PBEsol run on AlSb (Cm) finished: a = 13.04 Å, lattice parameter b = 3.193 Å, length of lattice vector c = 7.445 Å, D_calc = 5.087 g/cc, nearest-neighbor distance averaged over all atoms = 2.747 Å, angle between the a and c axes of the conventional cell = 110.0 deg; vs measured: AlSb (cubic, F-43m): density 4.26 g/cm³ (298 K)
DD-RSH-CAM run on CsTaCl6 (C2/m) finished: calculated energy gap = 6.03 eV
r²SCAN run on SiGe3 (I-42d) finished: D_calc = 4.634 g/cc, nearest-neighbor distance averaged over all atoms = 2.415 Å, a = 5.607 Å, length of lattice vector c = 11.21 Å, mean distance d_avg of the 4 nearest atoms from the Si site = 2.402 Å
r²SCAN run on V7Mo2 (C2/m), at 4 GPa finished: maximum distance from V to its first-shell neighbors = 3.032 Å, volume change = -1.817 %
PET-MAD-S 1.6 (machine-learned potential) run on Ti4GaSn (P-6m2) finished: isotropic shear modulus μ (Hill approximation) = 59.10 GPa, polycrystalline Young's modulus (Hill) = 151.5 GPa, second-order elastic constant C11 = 210.6 GPa, second-order elastic constant C12 = 107.5 GPa, second-order elastic constant C13 = 45.35 GPa, second-order elastic constant C33 = 226.4 GPa
r²SCAN run on BaLa4Y4 (I4/mmm), constrained to the BaEu4Y4 lattice finished: density of states within about 0.2 eV of the Fermi energy = 1.677 states/eV per atom, isotropic shear modulus μ (Hill approximation) = 11.52 GPa, polycrystalline Young's modulus (Hill) = 29.48 GPa, second-order elastic constant C11 = 37.91 GPa, second-order elastic constant C12 = 6.29 GPa, second-order elastic constant C13 = 21.12 GPa
r²SCAN run on Ba3SrAu2O (C2/m), -1% uniaxial deformation along [010] finished: maximum distance from Sr to its first-shell neighbors = 2.498 Å, average lateral strain = 0.323 %
r2SCAN+D3(BJ) run on C12H8Br2AuN4 (P-1), at 7.5 GPa finished: volume = 9.7 A^3/atom